[PBE+D3(BJ)] cubic AgTl3 [Fm-3m] (remark: doubtful: the cell and its end members may not have kept one structure): energy of mixing from Tl and Ag in the Im-3m structure = 128.8 meV/atom